Calculated properties

crystal; system; functional; mean Z* of Hf [e]; mean Z* of O [e]
polar o-phase of HfO₂ (Pca2₁); (011) film at -3% biaxial strain; r2SCAN+rVV10; 5.21; -2.61